Computed values

Calculations on the reaction ScCp2Cl* → Sc(cyclo[CCHCHCHCH])CpCl* + H* on Al/Sc-terminated Al3Sc(111) precovered with 10.3 Sc per nm² (2.03 nm² cell) with harmonic transition-state theory on RPBE//rev-vdW-DF2 (remark: the surface itself rearranges; may be too fast, as any rise to the separated fragments isn't counted) yield a log10 of the fraction of gas-phase collisions with the surface that lead to reaction at 300 °C of 0.0.
Calculations on an O atom (bonded to 2 Si at 1.64 to 1.66 Å with an angle of 144°; 3.7 Å from the defect's centre; 0.4 Å into the Si from the interface) at a Si dangling bond (backed by three Si, a model of the Pb1 centre) with added S (charge +1; at the interface) in a stack of SiO₂ on (001)-oriented Si with PBEsol ΔSCF on HSE06 geometries (remark: atoms' shifts narrowly missed their lab check; one small model of the interface; includes this model's interface dipole) yield an O 1s CLS vs. mean BE inside defect-free a-SiO₂ of -1.01 eV, an initial-state component of the O 1s binding-energy shift, referenced to the average peak position inside the pristine a-SiO₂ of 0.61 eV and a core-hole screening part of the oxygen 1s XPS peak shift from the mean position inside the defect-free amorphous SiO₂ layer of -1.62 eV.
With r2SCAN+rVV10//rev-vdW-DF2, we obtain for the reaction H2* → 2 H* on Al-terminated D023-ZrAl3(110) (remark: not checked against measurements) a ΔE_rxn (species adsorbed separately) of -0.60 eV.
Calculations on the reaction RuCp2* → Ru(Cp)* + (Cp)* on Ru(10-15) precovered with 8.9 O per nm² (1.69 nm² cell) with RPBE//rev-vdW-DF2 (remark: the layer rearranges into a higher form than its reference, and a lower one may exist; an adsorbate's ring lies on the surface, and has nearly left its metal; the layer has a lower arrangement that the search missed; the search may have missed a lower arrangement of the layer; the reactant is unbound in this method, so this means little) yield an energy barrier for the surface reaction from the adsorbed initial state of 0.42 eV.
With hybrid DFT (HSE06), we obtain for interstitial Mn in hexagonal La2O3 [P-3m1] (remark: a lower state may be missing; a further charge may be stable; the carriers may be the host's own; a charge may not be stable; this method missed its lab check) a maximum stable charge state of 5 e.
Calculations on H interstitial in amorphous Al-Sn-Zn-O (Al:Sn:Zn = 1:2:4) (mean over sites) with HSE06 (relaxed in HSE06) (remark: a learned potential made the glass; not checked against measurements) yield a lowest single-hop barrier for proton transfer to another O, charge +1 of 0.63 eV.
With DFT (r2SCAN), we obtain for a Zn atom (bonded to 5 O; to 4 O without the defect; 2.46 Å from the defect) at an O vacancy (charge +2; the missing O was bonded to 2 Ga and 1 Zn; nearest metals Ga at 2.0 Å, Ga at 2.3 Å, Zn at 2.5 Å, Ga at 3.1 Å and Ga at 3.4 Å) in a-Ga-Zn-O (cation ratio Ga:Zn = 2:1) (remark: such values missed their lab check; a learned potential made the glass; includes a lasting rearrangement of the glass) a ⁶⁷Zn quadrupole coupling C_Q (eQV_zz/h) of -25.1 MHz and a η_Q of 0.47.
Calculations on vacancy-containing ZrO₂, antipolar o-phase (Pbca), 1.56% of O lattice sites unoccupied without compensation (clamped to the polar phase's (001) plane at +2% biaxial strain, in its own lowest orientation, Zr32O63 cell) with HSE06 on r2SCAN+rVV10 geometries (remark: not checked against measurements) yield a calculated bandgap energy (counting any defect levels) of 2.17 eV.
Calculations on α-Ga2O3 (R-3c) with Hf on 1.56% of the Ga sites (6.5×10²⁰ cm⁻³) (periodic array of neutral dopants, at the undoped r2SCAN lattice, no spin-orbit coupling) with LAK on r2SCAN geometries (remark: not checked against measurements) yield an E_F − E_C (rigid-band approximation, undoped host at the same electron concentration) of 0.864 eV and a DOS at the Fermi level in the rigid-band approximation (undoped host, same electron density) of 1.3e+21 per eV per cm³.
Calculations on the elementary step Ir(acac)(CO)₂(ads) → Ir(acac)(CO)(ads) + CO(ads) on NH-precovered Ir(111) (5.6 NH/nm²) (1.61 nm² cell, acac: acetylacetonate) with harmonic transition-state theory on RPBE//rev-vdW-DF2 (remark: the layer has a lower arrangement that the search missed; the search may have missed a lower arrangement of the layer; may be too fast, as any rise to the separated fragments isn't counted) yield a log10 of the forward rate coefficient in s⁻¹ at 200 °C of 7.8, a log10 of the forward rate coefficient in s⁻¹ at 300 °C of 8.8, a log10 of the forward rate coefficient in s⁻¹ at 400 °C of 9.5 and a log10 of the reactive sticking coefficient at 300 °C, neglecting site blocking by the layer of -10.3.
With DFT (r2SCAN), we obtain for the 36 In atoms in amorphous mixed oxide of indium, gallium and zinc in the atomic proportions 3:2:1 (defect-free, quenched sample 3) (remark: such values missed their lab check, which had only other elements; a learned potential made the glass) a mean absolute C_Q(¹¹⁵In) (all sites) of 188 MHz, a magnitude of the ¹¹⁵In quadrupole coupling constant C_Q averaged over the 13 atoms with 5 O nearest neighbors of 199 MHz and a magnitude of the ¹¹⁵In quadrupole coupling constant C_Q averaged over the 23 atoms with 6 O nearest neighbors of 182 MHz.
With DFT (r2SCAN), we obtain for an interstitial argon atom in rhombohedral LaAlO₃ a Bader charge on Ar for defect charge state q = +2 of -0.10 e and a Bader charge on Ar for defect charge state q = 0 of -0.06 e.
Calculations on the reaction Ta((CH3)3CN)(N(CH3)2)3(NH3)* → Ta((CH3)3CN)(HN(CH3)2)(N(CH3)2)2(NH2)* on N-terminated ε-TaN(10-11) with harmonic transition-state theory on optB88-vdW//rev-vdW-DF2 (remark: the same calculation in rev-vdW-DF2 missed its lab check on barriers; further bonds break past the saddle) yield a log10 of the reverse rate constant in s⁻¹ at 300 °C of 1.3.
With DD-PBE0 on HSE06 geometries, we obtain for La on Hf's site next to Ta on Hf's site in HfZrO4 [Pc] (polar orthorhombic phase, Hf and Zr in alternate (001) planes, charge +1, spin 1/2, about C1 symmetry, nucleus: O with 2 Hf at 2.03 to 2.15 Å and 1 Zr at 2.16 Å, 4.55 Å from the atom with the most spin) (remark: a lower, rearranged state exists) a ¹⁷O hyperfine coupling (A_xx + A_yy + A_zz)/3 of -3.43 MHz, a ¹⁷O dipolar hyperfine coupling T (A∥ = a_iso + 2T) of -4.25 MHz, a C_Q(¹⁷O) of 1.42 MHz and a site spin magnetisation (Voronoi-cell integration) of 0.024 electrons.
With DFT (r2SCAN), we obtain for Cl-doped amorphous In-Zn-O (one Cl_O, In:Zn = 1:5) (charge +1, as a chloride ion, with Cl bonded to Zn at 2.44 Å, Zn at 2.44 Å, Zn at 2.44 Å, Zn at 2.82 Å) (remark: a learned potential made the glass) a highest local vibrational mode frequency of the defect (harmonic, frozen host) of 247 cm-1 and a Bader charge of that Cl of -0.66 e.
With ωB97X-D3(BJ), we obtain for the transition state of the gas-phase reaction Ti(N(CH3)2)4 + Si(NH2)4 → Ti(N(CH3)2)3(NH2) + Si(NH2)3(N(CH3)2) (singlet path, step 2 of 2; second reactant: a molecular model of an amino group; surface modeled: silicon nitride) an absolute frequency of the imaginary mode of 120 cm-1 and a Hirshfeld fragment charge (first reactant) of 0.06 e.
With hybrid DFT (HSE06), we obtain for near-interfacial V_O defect with one S atom added, a-SiO₂ on a-InGaZnO₄ (0.3 Å into the amorphous SiO2 from interface 1) (remark: one site in one model; the passivant doesn't stay bonded at the defect; its depth differs with its charge) a spin-only total magnetic moment of the supercell, charge state +5 of 1 μB, a shortest interatomic distance from the S atom to a bonded neighbour, O, charge state +5 of 1.517 Å, an intrinsic atomic orbital charge, S atom, q = +5 of 1.29 e and a max. Hirshfeld spin per atom (S, q = +5) of 0.56 μB.
Calculations on a Ga atom (bonded to 4 O; to 5 O without the defect; 3.86 Å from the defect) at an O vacancy holding two H (charge 0; as two H on metals; the missing O was bonded to 2 In and 1 Ga; nearest metals In at 1.8 Å, Ga at 2.0 Å, In at 2.9 Å, Zn at 3.1 Å and In at 3.3 Å) in amorphous In-Ga-Zn oxide (In:Ga:Zn = 3:1:1) with HSE06 on r2SCAN geometries (remark: such values missed their lab check; a learned potential made the glass; includes a lasting rearrangement of the glass) yield a ⁷¹Ga quadrupole coupling constant (C_Q) of -29.4 MHz.
Calculations on a complex of a magnesium-on-indium substitution and an aluminum-on-indium substitution in bixbyite In₂O₃ [Ia3̄] (charge 0, spin 1/2, on the In site with 6 O at a mean 2.18 Å and the In site with 6 O at a mean 2.19 Å, about C1 symmetry, nucleus: O with 1 Al at 1.97 Å and 2 In at 2.26 to 2.35 Å, with the most spin) with DD-PBE0 on HSE06 geometries (remark: a lower, rearranged state exists) yield a ¹⁷O hyperfine coupling (A_xx + A_yy + A_zz)/3 of -44.1 MHz, a ¹⁷O dipolar hyperfine coupling T (A∥ = a_iso + 2T) of -116 MHz, a C_Q(¹⁷O) of -12.5 MHz and a site spin magnetisation (Voronoi-cell integration) of 0.768 electrons.
With rev-vdW-DF2, we obtain for SiH₃Br* → SiH₂Br* + H* on Si-terminated ZrSi₂(021) (c < a < b) a Si-H bond length in the transition state (breaking bond) of 1.66 Å, a modulus of the imaginary harmonic frequency of the transition structure on a rigid slab of 151 cm-1, a net Bader charge of the adsorbate at the transition state of -0.29 e and a change in forward activation energy on including zero-point energy of -0.05 eV.
With LC-ωPBE-D3(BJ)/SMD//B3LYP-D4, we obtain for H₃O⁺-mediated Si–N hydrolysis in the SiN_x cluster model SiF₃-N(SiH₃)₂ in aqueous acid (4 further explicit waters, etchant at 1 mol/L, associative path) (remark: this method missed its lab check; probably too high, as the hydronium must stay beside the bond) a ΔG of the reactant complex vs. separated reactants (25 °C) of 33.0 kJ mol⁻¹, a G(TS1) − G(separated reactants) for Si–O formation at 25 °C of 47.4 kJ mol⁻¹, a free energy of intermediate 1 (adduct) at 25 °C with respect to the separated reactants of 32.8 kJ mol⁻¹, a ΔG(separated reactants → TS2) at 25 °C with 2 H transfers in TS2 of 45.6 kJ mol⁻¹, a Gibbs free energy of the second intermediate (adduct) relative to the separated reactants at 25 °C of 21.6 kJ mol⁻¹ and a Gibbs free energy change from the isolated reactants to transition state 3 (silicon–nitrogen bond scission) at 25 °C of 33.5 kJ mol⁻¹.
Calculations on a shorted capacitor of polar (Pca21) HfO2 (111) between Ru(0001) electrodes (6 cation planes thick, hcp Ru strained to fit the film, abrupt single-domain model, polarization counted from cubic fluorite, with 1/2 H added for each outermost cation at its top interface, polarized away from the top interface, at the interface that the polarization points away from) with r2SCAN+rVV10 (remark: not checked against measurements) yield an areal density of Hf(film)–Ru(electrode) contacts of 26.7 per nm², a shortest distance from a film hafnium atom to an electrode ruthenium atom of 3.10 Å and an average Hf(film)–Ru(electrode) contact distance of 3.49 Å.
Calculations on an O atom (bonded to 3 In; to 4 In without the defect; 1.57 Å from the defect) at an O vacancy (charge +2; the missing O was bonded to 3 In and 1 Zn; nearest metals Zn at 1.3 Å, In at 2.3 Å, In at 2.4 Å, In at 2.9 Å and Zn at 3.2 Å) in a-In-Zn-O (cation ratio In:Zn = 5:1) with HSE06 on r2SCAN geometries (remark: such values missed their lab check; a learned potential made the glass; includes a lasting rearrangement of the glass) yield a C_Q(¹⁷O) of 5.27 MHz.
Calculations on an O atom (bonded to 3 Ga; 2.59 Å from the defect) at interstitial H (charge -1; as a hydroxyl; nearest metals Zn at 2.4 Å, Ga at 2.4 Å, Ga at 2.4 Å, Ga at 2.5 Å and Ga at 2.7 Å) in amorphous In-Ga-Zn oxide (In:Ga:Zn = 1:4:1) with DFT (r2SCAN) (remark: such values missed their lab check; a learned potential made the glass; metals trap two of the electrons, and in HSE06 such forms are almost never as stable as charge +1; includes a lasting rearrangement of the glass) yield a C_Q(¹⁷O) of 6.86 MHz and a η_Q of 0.47.
With r2SCAN ΔSCF, we obtain for a Zn atom (neighbours O at 1.90, 1.98 and 2.12 Å; H at 1.75 Å; nearest metal In at 3.04 Å; 1.75 Å from the defect) at interstitial H (charge -1; as H on metal; nearest metals Zn at 1.8 Å, In at 1.8 Å, Zn at 3.2 Å, Ga at 3.4 Å and Ga at 3.7 Å) in amorphous mixed oxide of indium, gallium and zinc in the atomic proportions 4:1:1 (remark: not checked against measurements; a learned potential made the glass; usually not the lowest form at this charge; includes a lasting rearrangement of the glass; without the cell's charged background, about 0.2 eV higher per unit of positive charge) a Zn 2p core-level binding energy shift relative to the Zn average in the defect-free film of -0.03 eV.
Calculations on atomic Ni adsorbed on Si-terminated NiSi2(111) precovered with 7.8 Si per nm² (1.15 nm² cell) with rev-vdW-DF2 yield a Bader charge on the adsorbate (net) of -0.33 e, a ΔΦ_ads of -0.01 eV and a highest-frequency harmonic mode of the adsorbate of 207 cm-1.
Calculations on the tetragonal P42/nmc phase of ZrO₂ with La (6.25% of cation sites) and Sc (6.25% of cation sites), charge-balanced by vacancies on 3.12% of the O sublattice (stress-free, one quasi-random Zr28La2Sc2O62 cell) with hybrid DFT (HSE06) (remark: not checked against measurements; the tetragonal cell is distorted, and is tetragonal only on average) yield a calculated bandgap energy (counting any defect levels) of 5.48 eV.
With r2SCAN+rVV10, we obtain for the reaction Cl(g) → Cl(surface) on GaAs(110) + 3.0 Cl/nm² (adsorbed on the bare surface) (1.35 nm² cell) (remark: this method missed its lab check on metals; a rebuilt layer, which a real surface needn't reach) a coverage-averaged reaction energy, 0 → this coverage of -3.35 eV.
With r2SCAN+rVV10, we obtain for NH₃ at an selenium site in freestanding monolayer 2H-WSe₂ a q at E_F = E_VBM + E_g/2 of 0.00 e.
Calculations on Va_Sn-mediated Hf_Sn diffusion in rutile SnO₂ (path: the lowest for long-range travel along one line, charge -4) with hybrid DFT (HSE06) (remark: depends on the cell's size; not checked against measurements) yield an E_m of 3.59 eV, a migration volume (positive if pressure raises the barrier) of 1.7 Å^3, a dE_m/dε for in-plane biaxial strain, (001) plane (ε > 0 in tension) of -61 meV/%, a min. dE_m/dε over orientations (uniaxial stress ∥ [100], tensile ε > 0) of -81 meV/% and a max. dE_m/dε over orientations (uniaxial stress ∥ [100], tensile ε > 0) of 55 meV/%.
With hybrid DFT (HSE06), we obtain for a complex of an interstitial lithium atom and an iron-on-gallium substitution in wurtzite GaN (charge +1, spin 5/2, about Cs symmetry, nucleus: Li with 3 N at 1.93 to 1.94 Å and 6 Ga at 2.31 to 2.40 Å, part of the defect, 3.92 Å from the atom with the most spin) an isotropic HFCC of ⁷Li of 1.51 MHz, an anisotropic ⁷Li hyperfine constant b (A∥ = a + 2b) of 0.63 MHz, a ⁷Li quadrupolar coupling constant C_Q of -0.19 MHz, a site spin magnetisation (Voronoi-cell integration) of 0.012 electrons, a spin-up minus spin-down s occupation in the atom's PAW sphere of 0.001 electrons and a p-projected spin magnetization within the atom's PAW sphere of 0.002 electrons.
With r2SCAN+rVV10, we obtain for the reaction O-AlCl2* + H2 → O-AlHCl* + HCl (co-reactant's ligand exchange; following O-H* + AlCl3 → O-AlCl2* + HCl; the grafted Al is bonded to one O and one OH of the surface) on (101)-oriented alpha-cristobalite SiO₂ with a silanol number of 4.9 OH/nm2 (all single silanols) (1.63 nm² cell) a vacuum-referenced highest occupied level of the unreacted slab of -8.35 eV, a vacuum-referenced LUMO level of the slab prior to the reaction of -1.95 eV and an outward dipole change Δμ per cell (TS − initial surface) of 0.19 e Å.